| crystal | space group | case | theory | result |
|---|---|---|---|---|
| V7Rh | Im-3m | - | DFT-LDA | volume 12.6 Å³/atom |
| CeFeSi | P4/nmm | +0.75% (001) biaxial strain | PET-OMat-S (machine-learned potential) | energy relative to the unstrained cell 1.122 meV/atom; mean in-plane stress, positive in tension 1.338 GPa |